* indium zinc oxide (amorphous, 5 In per 1 Zn), O atom (bonded to 4 In; 2.74 Å from the defect) at interstitial H (charge -1; as H on metal; nearest metals In at 1.9 Å, In at 2.0 Å, Zn at 2.7 Å, In at 2.9 Å and In at 3.5 Å): r2SCAN (remark: not checked against measurements; a learned potential made the glass; usually not the lowest form at this charge; includes a lasting rearrangement of the glass; without the cell's charged background, about 0.2 eV higher per unit of positive charge; with the core hole its sign may differ) initial-state contribution to the O 1s binding energy shift from the average over O atoms in the defect-free film 0.48 eV, change in the atom's initial-state O 1s binding energy on introducing the defect 0.30 eV
* amorphous SiO2 bearing 4.1 silicon-bound CH3 groups per square nanometer, reacted NO (turned into CH3NO (with CH3 from the slab, on Si)), adsorbate coverage of 0.69 per nm²: r²SCAN on r²SCAN+rVV10 geometries (remark: one small patch, and a learned potential made the glass; other products may be lower) E_vac(with adsorbate) − E_vac(without adsorbate) -0.05 eV
* BCl3 on F/H-terminated AlN(10-10) (one F atop every surface Al, one H atop every surface N), molecularly adsorbed at 1.08 per nm²: r²SCAN+rVV10 (remark: at best metastable, as a reacted form is lower in r2SCAN+rVV10) closest nonbonded contact between adsorbate B and surface F 2.76 angstrom, largest change in B-Cl bond length on adsorption 0.011 angstrom
* (10-10) face of beta-Si3N4 carrying 4.5 NH2 and 4.5 NH groups per square nanometer, etch step (*N)Si(OH)3 + H2O(g) → *NH + Si(OH)4(g) (H2O breaking the last Si-N back bond, with a neighbouring group of the surface as the proton's relay; once the site has reacted with 2 H2O; the site also has a dative bond to *NH2), 1.32 nm² supercell: HSE06-D3(BJ)//r²SCAN+rVV10 (remark: other bonds change too) calculated Eg (thin slab with surface states, after the step, any gaseous product desorbed) 4.54 eV, position of the slab's highest occupied electronic level after the step and loss of any gaseous product (vacuum level set to zero) -5.44 eV, vacuum-referenced energy of the slab's lowest unoccupied state after reaction and desorption of any volatile product -0.90 eV
* IrAl3 in No. 194, cleavage along the (01-12) plane, Na3As-type, cleaved between atomic planes spaced 0.89 Å apart, both surfaces Ir/Al-terminated: r2SCAN rigid decohesion energy at an opening of 0.15 Å 0.107 J m⁻², rigid decohesion energy at an opening of 0.3 Å 0.369 J m⁻², rigid decohesion energy at an opening of 0.45 Å 0.716 J m⁻², rigid decohesion energy at an opening of 0.6 Å 1.100 J m⁻², rigid decohesion energy at an opening of 0.8 Å 1.615 J m⁻², rigid decohesion energy at an opening of 1.05 Å 2.171 J m⁻²
* amorphous In-Ga-Zn oxide (In:Ga:Zn = 1:3:2), O atom (neighbours Ga at 1.84 Å (which has 4 O), Zn at 1.93 Å (4 O), In at 2.15 Å (5 O)), defect-free, quenched sample 6: LAK ΔSCF on r²SCAN geometries (remark: not checked against measurements; a learned potential made the glass) O 1s XPS binding energy shift vs. the mean over O atoms in the defect-free film -0.44 eV
* Ti at the Al site of the Σ11 (113) symmetric tilt grain boundary about [1-10] in L1₂ Al3Sc, segregant areal density 1.81 nm^-2: LDA (remark: the functionals differ on the solute's moment) titanium solute magnetic moment 0.00 Bohr magnetons
* hydroxylated monoclinic HfO2(-111) surface (2.3 terminal OH/nm², 2.3 bridging OH/nm²), Br atom (bonded to Si, and to Hf of the surface; one of 2 alike) of intact adsorbed SiBr4, adsorbate coverage of 0.76 per nm²: r²SCAN on r²SCAN+rVV10 geometries (remark: partly dissociated, with a bond stretched by over 18%; at best metastable, as a reacted form is lower) Br Bader charge (ground state) -0.62 e, Bader atomic charge q(Br) in the core-hole final state, hole charge counted 0.04 e, core-hole-induced increase in the adsorbate's Bader electron count (overestimates CT) 0.22, spread of the Br 3d5/2 initial-state shifts across like atoms (highest minus lowest) 0.08 eV
* Si(110), with one H on each top Si atom, then modified (added HCl: 4.8 per nm²), recoil ejection of SiHCl2 from the surface, kick along the outward normal to the group SiHCl2 as a whole, which has 1 Si-Si bond to the surface and whose Si lies 1.91 Å below the highest atom, 1.25 nm² cell at 0 K: r²SCAN molecular dynamics (remark: not checked against measurements) estimated outward translational kinetic energy of emitted SiHCl2 far from the surface, given a recoil of 5.129 eV 0.02 eV, estimated outward translational kinetic energy of emitted SiHCl2 far from the surface, given a recoil of 5.411 eV 0.23 eV
* hydroxylated α-Al2O3(0001), with 15.3 bridging OH per nm², surface O atom (bonded to 2 Al, and to Sb of the adsorbate; accepting an H bond from O; level with the adsorbate-free surface's top heavy atom) beside the adsorbed product of the step O-H* + Sb(OEt)3 → O-Sb(OEt)2* + EtOH, coverage 0.73 per nm²: PBEsol ΔSCF on r²SCAN+rVV10 geometries (remark: its lab check passed, but had no case like this; the product may have lower forms; less sure, as electrons probably drifted into a level that the hole pulls down) binding energy Eb of the oxygen 1s level with respect to the vacuum level of the surface without adsorbates (calibrated to one measured line) 534.56 eV, binding energy offset of the oxygen 1s photoemission peak from the substrate's own peak 0.22 eV
* protolytic elimination of HCl from Sn(CH3O)Cl + CH3OH to form Sn(CH3O)2 in the gas phase: collision-limit rate theory on ωB97M-V//ωB97X-D3(BJ) (remark: this method missed its lab check on rates; no saddle was found, and the real rate may be far lower) upper-bound log₁₀[k∞(100 °C)/(cm³ molec⁻¹ s⁻¹)] -19.6, upper-bound log₁₀[k∞(200 °C)/(cm³ molec⁻¹ s⁻¹)] -17.7, upper-bound log₁₀[k∞(300 °C)/(cm³ molec⁻¹ s⁻¹)] -16.3, upper-bound log₁₀[k∞(400 °C)/(cm³ molec⁻¹ s⁻¹)] -15.4
* bixbyite In2O3 in Ia-3, Os on In's site, charge +3, spin 1, on the In site with 6 O at a mean 2.19 Å, about C2 symmetry, nucleus: Os with 6 O at 1.85 to 2.08 Å, part of the defect and with the most spin: DD-PBE0 on HSE06 geometries (remark: transition-metal guests' couplings missed their lab check; much of the isotropic part may be the PAW potential's error; the PAW potential made test molecules' isotropic parts too large; the orbital term is left out, and may be large; the isotropic part lacks core polarization) A_iso(¹⁸⁹Os) -314 MHz
* hydroxylated wurtzite-phase ZnO(10-10) carrying 3.0 terminal and 3.0 bridging OH with 3.0 co-adsorbed H2O per nm², O atom (in C2H3O2; bonded to C, and to Zn of the surface) of reacted acetic acid (split into C2H3O2 (on Zn) and H (on O)), adsorbate coverage of 0.75 per nm²: r²SCAN ΔSCF on r²SCAN+rVV10 geometries (remark: other products may be lower) binding energy Eb of the oxygen 1s level with respect to the vacuum level of the surface without adsorbates (calibrated to one measured line) 536.31 eV, binding energy offset of the oxygen 1s photoemission peak from the substrate's own peak 1.36 eV, O 1s CLS in the initial-state approximation, relative to the substrate peak 0.11 eV, O 1s core-level shift from the substrate line (final-state part only) 1.25 eV
* A-type La2O3, Fe at the La position, total magnetic moment 6 μB for q = +3 and 7 μB for q = +2, metastable configuration at q = +3: HISS (remark: the same atoms are lower as another defect; may be a broken-symmetry spin state; such values missed their lab check) vertical transition energy for radiative electron capture, initial charge state +3 3.69 eV
* zincblende CdTe, interstitial Te, total magnetization (μB): 1 for q = +1, 0 for q = 0: HISS (remark: such values missed their lab check) vertical transition energy for radiative electron capture, initial charge state +1 1.09 eV, vertical photoionization energy for electron emission from charge state 0 1.72 eV, Eem^vert (h⁺ capture, initial q = 0) 0.13 eV, E_opt (vertical), hole photoionization to the valence band from charge +1 0.76 eV
* Al(CH3)2Cl on the Al-terminated (110) surface of D0₂₃ ZrAl3: rev-vdW-DF2 (remark: this method missed its lab check; some starts fell apart, so it may be short-lived) adsorbate binding energy (negative = attractive) -1.46 eV, formation energy w.r.t. Al(s) + CH4(g) + HCl(g) + H2(g) -1.32 eV
* gaseous La(hmds)(C5Me5)2, from the crystal structure (P-3, Z = 6, primitive cell): rev-vdW-DF2 net dipole moment 1.35 D, mean La–N bond distance 2.381 angstrom, mean La–C bond distance 2.854 angstrom
* reaction Ru(chd)(CO)3* → Ru(chd)(CO)2* + CO* on Al-terminated RuAl(100) precovered with 1.2 chd per nm², 1.61 nm² cell, chd: 1,3-cyclohexadiene: harmonic transition-state theory on optB88-vdW//rev-vdW-DF2 (remark: the same calculation in rev-vdW-DF2 missed its lab check on clean surfaces' barriers; the saddle has no imaginary mode on a rigid slab; any barrier to entering the layer is left out; DFT didn't follow the whole path; may be too fast, as any rise to the separated fragments isn't counted) log₁₀ of the reaction probability per gas-surface collision at 300 °C, without blocking by the layer -2.0
* indium gallium oxide (amorphous, 1 In per 2 Ga), O atom (bonded to 2 In and 2 Ga; 2.77 Å from the defect) at interstitial H (charge -1; as H on metal; nearest metals Ga at 1.5 Å, Ga at 1.9 Å, Ga at 2.8 Å, In at 3.0 Å and Ga at 3.1 Å): LAK on r²SCAN geometries (remark: such values missed their lab check; a learned potential made the glass; usually not the lowest form at this charge) ¹⁷O quadrupole coupling C_Q (eQV_zz/h) 2.79 MHz
* Y/Ta co-substituted Pca2₁ Hf0.5Zr0.5O2 (Y on 6.25% of cation sites, Ta on 6.25% of cation sites), (001) film, +2% epitaxial strain, one Hf14Zr14Y2Ta2O64 SQS supercell: r²SCAN+rVV10 mean interatomic distance from O to its bonded neighbors 2.145 angstrom
* aqueous cleavage of the Si-O bond of SiF-O at a corner of the prism Si6O9, on the edge between its two triangles, whose other corners bear H (a cluster model of SiO2) by acid hydrolysis with H3O⁺, 3 additional explicit water molecules, 1 M etchant, associative mechanism: ωB97M-V/C-PCM//B3LYP-D4 (remark: this method missed its lab check; the change with temperature is unreliable; a structure keeps a stray imaginary mode; probably too high, as the hydronium must stay beside the bond) common logarithm of the transition-state theory (TST) rate per bond per second in 1 molar etchant at 80 °C -5.2, common logarithm of the transition-state theory (TST) rate per bond per second in 1 molar etchant at 160 °C -3.8
* adsorbed CHNH → adsorbed CNH + adsorbed H on η2-CuAl(001) with Al/Cu termination, lattice axes labelled so that b < c < a: harmonic transition-state theory on optB88-vdW//rev-vdW-DF2 (remark: the same calculation in rev-vdW-DF2 missed its lab check on barriers) log10 of the forward rate constant in s⁻¹ at 200 °C -3.0, log10 of the forward rate constant in s⁻¹ at 300 °C -0.1, log10 of the forward rate constant in s⁻¹ at 400 °C 1.9, common logarithm of the rate constant of the back reaction in s⁻¹ per site, at 300 °C and unit coverages 8.6
* gallium zinc oxide (amorphous, 1 Ga per 2 Zn), Ga atom (bonded to 4 O at 1.82 to 1.89 Å) (the lower in coupling of 2 such), melt-quench model no. 7, without defects: LAK on r²SCAN geometries (remark: such values missed their lab check; a learned potential made the glass) NQCC C_Q for Ga-71 13.9 MHz
* HfC in Fm-3m, Cl migration by the interstitial mechanism, at rest Cl takes a site of C and pushes that atom out, under 1 bar of Cl2, as if the solution stayed dilute and no compound formed: r²SCAN + harmonic transition-state theory (remark: not checked against measurements; a lower path may have been missed) log10 permeability in atoms/(m·s) at 100 °C -112.6, log10 permeability in atoms/(m·s) at 400 °C -54.7, log10 permeability in atoms/(m·s) at 800 °C -27.8